monoclinic Tl3La2HoSe6 in C2/m, #12 by HSE06 (remark: 4f levels left out) -> calculated smallest direct band-gap energy Eg,dir 2.30 eV, calculated energy gap including spin-orbit interaction 1.80 eV, calculated minimum direct band gap with spin-orbit coupling 2.26 eV
YSb3Se6 in P21/m by r2SCAN+rVV10 -> calculated smallest direct band-gap energy Eg,dir 0.74 eV, calculated energy gap including spin-orbit interaction 0.63 eV